Calculated properties

compound, space group, method, σ_abs at the first C K-edge XAS peak (BSE) [Mb]
CAsOF7, Cm, the Bethe-Salpeter equation for an X-ray absorption spectrum (on r2SCAN's bands), 9.80
COF2, Cmcm, the Bethe-Salpeter equation for an X-ray absorption spectrum (on r2SCAN's bands), 9.40
Si2(CN2)N2, Cc, the Bethe-Salpeter equation for an X-ray absorption spectrum (on r2SCAN's bands), 13.6
CO2 phase I, -, the Bethe-Salpeter equation for an X-ray absorption spectrum (on r2SCAN's bands), 17.7
KCOF3, P-3m1, the Bethe-Salpeter equation for an X-ray absorption spectrum (on r2SCAN's bands), 24.1